SG4 predicts that GaAuSr4 [No. 123] has a mean density of states in a window of roughly ±0.2 eV centred on E_F of 0.905 states/eV per atom.